Computed values

crystal, case, method, remark, result
Fd-3m Ge_(1−x)B_x with x = 1.56% (6.8×10²⁰ substitutional B atoms per cm³), "non-SOC calculation, ordered array of neutral impurities, host at its undoped r2SCAN lattice constants, conduction band edge defined at L", r2SCAN, the same calculation in HSE06 missed its lab check, absorption-edge blueshift 0.604 eV; hole Drude effective mass 0.291 m_e; bare plasma energy 1.80 eV
"Si-doped InP (F-43m, 6.25% of P sites substituted, 1.2×10²¹ cm⁻³)", "neutral dopants in a periodic supercell, lattice constants fixed at the undoped r2SCAN+rVV10 values, without SOC", HSE06 on r²SCAN geometries, this method missed its lab check, absorption-edge blueshift 0.397 eV
Ge (Fd-3m) with In on 0.463% of the Ge sites (2.0×10²⁰ cm⁻³), "periodic array of neutral dopants, at the undoped r2SCAN lattice, no spin-orbit coupling, conduction band edge taken at L", r2SCAN, the same calculation in HSE06 missed its lab check, "upward shift of the absorption onset energy (pristine host, same hole density, uniform neutralising background) 0.348 eV; optical mass of the pristine host at the same hole density with compensating jellium 0.260 m_e; unscreened ħω_p (undoped host, same hole concentration in jellium) 1.04 eV"
ZnO (P63mc) with F on 1.39% of the O sites (5.9×10²⁰ cm⁻³), "periodic array of neutral dopants, at the undoped r2SCAN lattice, no spin-orbit coupling", TASK on r²SCAN geometries, the same calculation in HSE06 missed its lab check, "band-filling shift of the absorption edge for as many electrons in the rigid bands of the dopant-free host 0.882 eV; electron effective mass from the plasma frequency (undoped host, rigid bands, same n) 0.398 m_e; unscreened Drude plasma frequency of the pure host with equivalent rigid-band electron doping 1.43 eV"
In2O3 (Ia-3) with W on 3.12% of the In sites (9.5×10²⁰ cm⁻³), "periodic array of neutral dopants, site beside 6 O, at the undoped r2SCAN lattice, site symmetry 2, no spin-orbit coupling", LAK on r²SCAN geometries, "the same calculation in HSE06 missed its lab check; another form is close in energy, and other methods may prefer it", "band-filling shift of the absorption edge for as many electrons in the rigid bands of the dopant-free host 1.184 eV; electron effective mass from the plasma frequency (undoped host, rigid bands, same n) 0.392 m_e; unscreened Drude plasma frequency of the pure host with equivalent rigid-band electron doping 1.83 eV"
"Zn-site-doped InGaZnO4 (R3m, Si/(Si + Zn) = 6.25 at.%, N_Si = 7.7×10²⁰ cm⁻³)", "Ga/Zn layer-ordered crystal, periodic neutral dopants on Cs sites, pristine r2SCAN cell, no SOC", r2SCAN, the same calculation in HSE06 missed its lab check, "band-filling shift of the absorption edge for as many electrons in the rigid bands of the dopant-free host 1.439 eV; electron effective mass from the plasma frequency (undoped host, rigid bands, same n) 0.498 m_e; unscreened Drude plasma frequency of the pure host with equivalent rigid-band electron doping 2.06 eV"
"Cd-doped GaAs (F-43m, 6.25% of Ga sites substituted, 1.4×10²¹ cm⁻³)", "neutral dopants in a periodic supercell, undoped r2SCAN lattice parameters, without SOC", HSE06 on r²SCAN geometries, this method missed its lab check, absorption-edge blueshift 0.560 eV; hole Drude effective mass 0.441 m_e; bare plasma energy 2.07 eV
ZnO (P63mc) with Ge on 1.39% of the Zn sites (5.9×10²⁰ cm⁻³), "periodic array of neutral dopants, at the undoped r2SCAN lattice, no spin-orbit coupling", r2SCAN, the same calculation in HSE06 missed its lab check, "band-filling shift of the absorption edge for as many electrons in the rigid bands of the dopant-free host 1.353 eV; electron effective mass from the plasma frequency (undoped host, rigid bands, same n) 0.470 m_e; unscreened Drude plasma frequency of the pure host with equivalent rigid-band electron doping 1.86 eV"
Fd-3m Ge_(1−x)Tl_x with x = 1.56% (6.8×10²⁰ substitutional Tl atoms per cm³), "non-SOC calculation, ordered array of neutral impurities, host at its undoped r2SCAN lattice constants, conduction band edge defined at L", TASK on r²SCAN geometries, the same calculation in HSE06 missed its lab check, "rigid-band blue shift of the absorption edge of the undoped host at the same hole density 0.671 eV; plasma effective mass of holes (undoped host, rigid bands, same carrier density) 0.267 m_e; unscreened Drude plasma frequency of the pure host with equivalent rigid-band hole doping 1.88 eV"
P63mc phase of ZnO incorporating 1.2×10²¹ Nb atoms per cm³ in place of 2.78% of its Zn atoms, "periodic array of neutral dopants, at the undoped r2SCAN lattice, site symmetry m, no spin-orbit coupling", LAK on r²SCAN geometries, "the same calculation in HSE06 missed its lab check; another form is close in energy, and other methods may prefer it", "band-filling shift of the absorption edge for as many electrons in the rigid bands of the dopant-free host 1.319 eV; electron effective mass from the plasma frequency (undoped host, rigid bands, same n) 0.469 m_e; unscreened Drude plasma frequency of the pure host with equivalent rigid-band electron doping 1.86 eV"
P6₃mc phase of ZnO with 1.39% of its zinc atoms replaced by zirconium (5.9×10²⁰ cm⁻³), "neutral dopants in a periodic supercell, undoped r2SCAN lattice parameters, without SOC", LAK on r²SCAN geometries, the same calculation in HSE06 missed its lab check, "band-filling shift of the absorption edge for as many electrons in the rigid bands of the dopant-free host 1.319 eV; electron effective mass from the plasma frequency (undoped host, rigid bands, same n) 0.469 m_e; unscreened Drude plasma frequency of the pure host with equivalent rigid-band electron doping 1.86 eV"
SnO2 (P42/mnm) with Nb on 6.25% of the Sn sites (1.7×10²¹ cm⁻³), "periodic array of neutral dopants, at the undoped r2SCAN lattice, no spin-orbit coupling", LAK on r²SCAN geometries, "the same calculation in HSE06 missed its lab check; dopant states pin the Fermi level, so the carrier count is an estimate", "band-filling shift of the absorption edge for as many electrons in the rigid bands of the dopant-free host 0.392 eV; electron effective mass from the plasma frequency (undoped host, rigid bands, same n) 0.282 m_e; unscreened Drude plasma frequency of the pure host with equivalent rigid-band electron doping 0.769 eV"
Fd-3m Ge_(1−x)P_x with x = 0.463% (2.0×10²⁰ substitutional P atoms per cm³), "non-SOC calculation, ordered array of neutral impurities, host at its undoped r2SCAN lattice constants, conduction band edge defined at L", r2SCAN, the same calculation in HSE06 missed its lab check, "band-filling shift of the absorption edge for as many electrons in the rigid bands of the dopant-free host 0.300 eV; electron effective mass from the plasma frequency (undoped host, rigid bands, same n) 0.135 m_e; unscreened Drude plasma frequency of the pure host with equivalent rigid-band electron doping 1.44 eV"
F-43m InAs host with germanium incorporated at 1.56% of the indium lattice positions (2.8×10²⁰ cm⁻³), "neutral dopants in a periodic supercell, lattice constants fixed at the undoped r2SCAN+rVV10 values, without SOC", TASK on r²SCAN geometries, the same calculation in HSE06 missed its lab check, "band-filling shift of the absorption edge for as many electrons in the rigid bands of the dopant-free host 1.230 eV; electron effective mass from the plasma frequency (undoped host, rigid bands, same n) 0.255 m_e; unscreened Drude plasma frequency of the pure host with equivalent rigid-band electron doping 1.23 eV"
Ge (Fd-3m) with Al on 1.85% of the Ge sites (8.1×10²⁰ cm⁻³), "periodic array of neutral dopants, at the undoped r2SCAN lattice, no spin-orbit coupling, conduction band edge taken at L", LAK on r²SCAN geometries, the same calculation in HSE06 missed its lab check, "rigid-band blue shift of the absorption edge of the undoped host at the same hole density 0.660 eV; plasma effective mass of holes (undoped host, rigid bands, same carrier density) 0.303 m_e; unscreened Drude plasma frequency of the pure host with equivalent rigid-band hole doping 1.92 eV"
"F-substituted SnO2 (P42/mnm, O-site dopant fraction x = 2.08%, N_F = 1.1×10²¹ cm⁻³)", "neutral dopants in a periodic supercell, undoped r2SCAN lattice parameters, without SOC", r2SCAN, the same calculation in HSE06 missed its lab check, "band-filling shift of the absorption edge for as many electrons in the rigid bands of the dopant-free host 1.486 eV; electron effective mass from the plasma frequency (undoped host, rigid bands, same n) 0.405 m_e; unscreened Drude plasma frequency of the pure host with equivalent rigid-band electron doping 1.98 eV"